Simulation summary

monoclinic hafnium oxide [#14], pair made of Hf-site Al and Hf-site Ta (AlHf–TaHf), minimum-energy configuration at every charge state by DFT (r2SCAN) (remark: the pair may not be bound; the supercell may bias an open shell's anisotropy; not checked against measurements) -> minimum eigenvalue of the elastic dipole tensor P(q = -2), electron chemical potential at the VBM (positive for a defect that expands the host) -16.6 eV, middle eigenvalue of the elastic dipole tensor, charge state -2, EF at the valence band maximum (positive for lattice expansion) -1.4 eV, elastic dipole tensor, max. principal value (q = -2, EF at VBM, > 0 for expansion) 2.9 eV
HZO (HfZrO4) [#7], pair made of O-site F and Hf-site Sr (FO–SrHf), chemically ordered alloy, most stable configuration at every charge state by DFT (r2SCAN) (remark: not checked against measurements) -> minimum eigenvalue of the elastic dipole tensor P(q = -1), electron chemical potential at the VBM (positive for a defect that expands the host) 14.3 eV, middle eigenvalue of the elastic dipole tensor, charge state -1, EF at the valence band maximum (positive for lattice expansion) 16.7 eV, elastic dipole tensor, max. principal value (q = -1, EF at VBM, > 0 for expansion) 23.7 eV
4H-silicon carbide [#186], pair made of Si-site Ge and C-site O (GeSi–OC), minimum-energy configuration at every charge state by hybrid DFT (HSE06) (remark: not checked against measurements) -> minimum eigenvalue of the elastic dipole tensor P(q = +1), electron chemical potential at the VBM (positive for a defect that expands the host) -1.5 eV, middle eigenvalue of the elastic dipole tensor, charge state +1, EF at the valence band maximum (positive for lattice expansion) 3.1 eV, elastic dipole tensor, max. principal value (q = +1, EF at VBM, > 0 for expansion) 14.2 eV